DFT results

With r²SCAN+rVV10, we obtain for Pm-3m MgAu(110) on P42/nmc Nb4O5(100) a work of separation of 2.36 J/m², a shortest distance across of 1.97 Å and a contact potential of -0.206 eV.